Computed values

a dielectric-dependent hybrid with spin–orbit coupling predicts that BiInO3/Ba0.5Ca0.5SnO3 on PbHfO3(001) (remark: this method failed a lab check: barrier for electrons) has an electron barrier from the first layer into the second of -1.06 eV. a dielectric-dependent hybrid with spin–orbit coupling gives β-Al0.25Ga1.75O3/β-Ga2O3 on β-Ga2O3(001) an electron barrier from the first layer into the second of -0.177 eV, a calculated first layer's gap of 5.23 eV and a calculated second layer's gap of 5.04 eV. HSE06 with spin–orbit coupling predicts that a Si/Si1−xGex (x = 0.3125) heterostructure on a (001) Ge substrate has an electron barrier from the first layer into the second of 0.252 eV, a hole barrier from the first layer into the second of -0.152 eV, a calculated first layer's gap of 0.469 eV and a calculated second layer's gap of 0.568 eV. HSE06 with spin–orbit coupling predicts that a GaAs1−xPx (x = 0.875)/AlxGa1−xAs (x = 0.1875) heterostructure on a (001) GaAs substrate has an electron barrier from the first layer into the second of 0.0432 eV, a hole barrier from the first layer into the second of -0.124 eV, a calculated first layer's gap of 1.61 eV and a calculated second layer's gap of 1.53 eV.